Computed values

Compound	Case	Theory	Remark	ΔEB(In 3d) relative to the In average in the defect-free film (minimum of 8 In sites) [eV]	In 3d core-level shift (CLS) from the mean In 3d BE of the defect-free film, maximum across the 8 sites that are In [eV]	In 3d BE shift vs. the defect-free film's In mean (average of the 3 sites with 5 O as bonded neighbors) [eV]	In 3d BE shift vs. the defect-free film's In mean (average of the 4 sites with 6 O as bonded neighbors) [eV]	Site-averaged Zn 2p CLS (12 Zn sites, site BE minus mean Zn BE in the defect-free film) [eV]	ΔEB(Zn 2p) relative to the Zn average in the defect-free film (minimum of 12 Zn sites) [eV]
amorphous InGaZnO4 cooled from the melt at 270 K/ps	metal atom (of those within 4 Å) whose 1s level changes most at interstitial H (charge +1)	LAK ΔSCF on r2SCAN geometries	not checked against measurements; a learned potential made the glass; without the cell's charged background, about 0.2 eV higher per unit of positive charge; some sites include a lasting rearrangement of the glass	-0.04	0.75	0.40	0.11	0.44	-0.08